## LaZn2Sb2 in P-3m1
r2SCAN+rVV10 results
number of electrons in occupied 5s states per Sb atom: 1.7
normalized first moment of the occupied Sb 5s projected density of states about E_F: -10.10 eV
number of electrons in occupied 5p states per Sb atom: 4.2
normalized first moment of the occupied Sb 5p projected density of states about E_F: -3.30 eV

## NaCa2Si3O8(OH) in P-1
r²SCAN results
number of electrons in occupied 1s states per H atom: 0.4
mean energy of the filled hydrogen 1s states measured from the valence band edge: -6.50 eV
number of electrons in occupied 3p states per Si atom: 0.9
mean energy of the filled silicon 3p states measured from the valence band edge: -4.06 eV
number of electrons in occupied 2p states per O atom: 5.2
mean energy of the filled oxygen 2p states measured from the valence band edge: -2.28 eV

## BaSr2Ca10 in Fmmm
r²SCAN results
elastic modulus c11: 25.0 GPa
elastic modulus c12: 8.1 GPa
elastic modulus c13: 8.0 GPa
elastic modulus c22: 23.4 GPa
elastic modulus c23: 12.5 GPa
elastic modulus c33: 23.2 GPa

## Na2Pb3PaSe6 in C2/m
r2SCAN+rVV10 results
on-site magnetic moment m_Pa: 0.99 Bohr magnetons

## HfZr5N4 in C2/m
r²SCAN results
nearest-neighbour bond length d(Hf–N): 2.23 Å
nearest-neighbour bond length d(Zr–N): 2.25 Å

## Sr5Bi2OS in P4/mmm
r2SCAN+rVV10 results
elastic modulus c11: 88.9 GPa
elastic modulus c12: 19.4 GPa
elastic modulus c13: 22.4 GPa
elastic modulus c33: 89.0 GPa
elastic modulus c44: 25.5 GPa
elastic modulus c66: 31.3 GPa

## Sc2Rh6C in Fm-3m
r²SCAN results
imaginary part of the interband dielectric function at 0.5 eV: 54
imaginary part of the interband dielectric function at 0.75 eV: 51
imaginary part of the interband dielectric function at 1 eV: 37
imaginary part of the interband dielectric function at 1.25 eV: 19
imaginary part of the interband dielectric function at 1.5 eV: 20
imaginary part of the interband dielectric function at 2 eV: 21

## Zr2CoSi in Pmc21
r²SCAN results
main component V_zz of the EFG tensor at Co: 4.09 ×10²¹ V/m²
cobalt electric field gradient (EFG) asymmetry parameter: 0.45
abs(C_Q) for Co: 41.6 MHz
highest nuclear quadrupole resonance frequency of cobalt: 8.73 MHz
main component V_zz of the EFG tensor at Si: -0.54 ×10²¹ V/m²
silicon electric field gradient (EFG) asymmetry parameter: 0.44

## Ti2Cu3Al3 in Pmmm
r²SCAN results
Re ε_r at 633 nm wavelength: 0.37
imaginary part of the dielectric function at 633 nm: 13

## MnP2S6 in C2
r2SCAN+rVV10 results
calculated E_g^dir: 0.93 eV

## VSe4I in C2/c
r2SCAN+rVV10 results
calculated bandgap: 0.00 eV

## Cu3Au4Ga in Pmma
r²SCAN results
number of electrons in occupied 3d states per Cu atom: 9.8
normalized first moment of the occupied Cu 3d projected density of states about E_F: -2.59 eV
number of electrons in occupied 5d states per Au atom: 9.7
normalized first moment of the occupied Au 5d projected density of states about E_F: -5.03 eV
number of electrons in occupied 4s states per Ga atom: 1.4
normalized first moment of the occupied Ga 4s projected density of states about E_F: -7.23 eV

## C8H8Cl2O6 in P21/c
r2SCAN+rVV10 results
enthalpy of formation: -0.64 eV atom⁻¹

## CuGa6Sb7Te8Cl24 in P-1
r2SCAN+rVV10 results
m*_DOS (electrons): 3.1 mₑ
N_c at room temperature: 1.4e+20 cm^-3
energy separation to the next conduction band: 0.09 eV
effective hole mass: 26 mₑ
hole density-of-states effective mass: 8.4 mₑ
300 K effective density of valence-band states N_V: 6.2e+20 cm^-3

## Ti5Nb2Mo4 in P-1
r²SCAN results
volume-normalized absorption cross section of a small nanosphere in water (400–700 nm): 13 μm²/μm³
volume-normalized absorption cross section of a small nanosphere in water (700–1350 nm): 3.7 μm²/μm³

## Tl2Ba2S3 in C2/m
r2SCAN+rVV10 shifted to the HSE06 gap results
calculated absorption onset relative to the band gap: 0.27 eV
absorption threshold for vertical transitions at α = 10 μm⁻¹: 2.62 eV
absorption coefficient at 589 nm from direct transitions: 0.00 per μm
ideal solar cell efficiency for a 0.5 μm thick absorber with direct absorption only: 16.0 %

## K3RaBr4 in P63/mmc
r2SCAN+rVV10 results
number of electrons in occupied 3p states per K atom: 5.8
normalized first moment of the occupied K 3p projected density of states about E_F: -16.37 eV
number of electrons in occupied 4p states per Br atom: 5.8
normalized first moment of the occupied Br 4p projected density of states about E_F: -5.57 eV

## Y5HfSb6 in C2/m
r2SCAN+rVV10 results
DOS at E_F: 0.21 per eV per atom

## Ti2PdPtCu2Al2 in P-4m2
r²SCAN results
resistivity × MFP, worst axis: 24.3 ×10⁻¹⁶ Ω m²

## SrCa3Pd2 in C2/m
r2SCAN+rVV10 results
NN Pd–Pd separation: 2.82 Å
nearest-neighbour bond length d(Ca–Pd): 2.91 Å
nearest-neighbour bond length d(Sr–Pd): 3.08 Å

## BaGa2AlSi in Imm2
r²SCAN results
elastic modulus c44: 54.1 GPa
elastic modulus c55: 61.4 GPa
elastic modulus c66: 43.1 GPa

## La2HgC2 in C2/c
r²SCAN results
mean La Bader volume: 23.3 Å^3
mean Hg Bader volume: 37.0 Å^3
mean C Bader volume: 14.7 Å^3

## CaAu12In6 in R-3
r²SCAN results
number of electrons in occupied 5d states per Au atom: 9.7
normalized first moment of the occupied Au 5d projected density of states about E_F: -4.72 eV
number of electrons in occupied 5s states per In atom: 1.3
normalized first moment of the occupied In 5s projected density of states about E_F: -5.84 eV
number of electrons in occupied 5p states per In atom: 2.2
normalized first moment of the occupied In 5p projected density of states about E_F: -3.94 eV

## In2Se in Cmcm
r2SCAN+rVV10 results
B_0: 42 GPa